a-SiO2 with 4.1 surface OH sites per nm², band of the O-H stretch of hydrogen-bonded OH bonded to Si (the 3rd highest in wavenumber of 3 such; one mode per cell) at the reacting site after the step O-H* + SiMe3(OEt) → O-SiMe2(OEt)* + CH4, computational cell 1.5 nm² in area / rev-vdW-DF2 (remark: not checked against measurements; one small patch, and a learned potential made the glass; the product may have lower forms) / infrared intensity (per cell, field normal to the surface) 89 km/mol
otherwise H-passivated (110) surface of Si, band of the bend of SiH bonded to three Si (the higher in wavenumber of 2 such; one mode per cell) beside the reacting site before the step SiH3CH3(g) → SiH2CH3* + H* (at two bonded surface atoms (bare Si and bare Si)), computational cell 1.3 nm² in area / PBEsol (remark: not checked against measurements; rough, from few k-points) / infrared intensity (per cell, summed over both in-plane directions) 480 km/mol